| crystal | space group | method | result |
|---|---|---|---|
| Pb₃Zn₂CdS₃Se₃ | Cm | MACE-MPA-0 (machine-learned potential) | volume 29.2 Å³ per atom |
| Fe₈Co₄SiGe₃ | P-43m | DFT (r2SCAN) | D(E) averaged from about 0.4 eV below to about 0.4 eV above E_F 0.596 states/eV per atom; spin polarization near E_F -34.25 %; VRH shear modulus G 84.84 GPa; modulus of elasticity (Hill average) 221.3 GPa; elastic modulus C11 239.5 GPa; elastic modulus C12 163.0 GPa |